First-principles data

## CdSn4S5 [I4]
vdW-DF3-opt1 results
computed band gap: 0.22 eV

## Ni5PTe2 [I4/mmm]
HSE06 results
computed band gap: 0.00 eV